DFT results

According to r2SCAN on r2SCAN+rVV10 geometries, a surface W atom (bonded to H and 10 W; level with the adsorbate-free surface's top heavy atom; one of 2 alike) beside the adsorbed product of the step AlHMe2 → AlMe2* + H* on W(110) (clean surface) (coverage = 0.88/nm2) (remark: the product may have lower forms) has a Bader atomic charge q(W) in the electronic ground state of 0.12 e, a Bader atomic charge q(W) in the core-hole final state, hole charge counted of -0.46 e and a difference between the highest and lowest initial-state W 4f7/2 shifts of like atoms of 0.05 eV.
At the r2SCAN level, a single W interstitial in borosilicate glass containing four B per 15 Si atoms (net charge +1, mean of per-cell minimum-energy sites) (remark: the glass is a bond-switching model) shows a q_Bader(W) of 1.52 e and a total magnetic moment of 1 Bohr magnetons.